Computed values

| Formula | Space group | Functional | Remark | Energy of mixing from KYSiS4 and KYSiSe4 in the P21 structure [meV/atom] |
|---|---|---|---|---|
| KYSiSe2S2 | P21 | LDA | doubtful: it includes the strain energy of another functional's geometry | 2.951 |